| formula | case | method | remark | energy barrier measured from the isolated adsorbed reactants [eV] |
|---|---|---|---|---|
| the reaction Ru(EtCp)(dmpd)* + O* → Ru(CH3C(CH)CHC(CH2)CH3)(EtCp)* + OH* on Ru(0001) | dmpd: 2,4-dimethylpentadienyl | r2SCAN+rVV10//rev-vdW-DF2 | the same calculation in rev-vdW-DF2 missed its lab check; an adsorbed state has a lower form, perhaps behind a barrier | 1.16 |
| MoBr4* + BH2* → MoBr3* + BH2Br* on Mo(110) | - | r2SCAN+rVV10//rev-vdW-DF2 | the same calculation in rev-vdW-DF2 missed its lab check; only an estimate, as no saddle converged; a reactant or product has no intact minimum; further bonds break past the saddle | 0.78 |